Calculated properties

Calculations on NiAgCu4 in P-3m1 with PBEsol yield a density of electronic states g(E) within roughly 0.2 eV on either side of the Fermi level of 0.462 states/eV per atom, a DOS spin polarization near EF of -11.86 % and a maximum site-projected spin moment of 0.225 μ_B.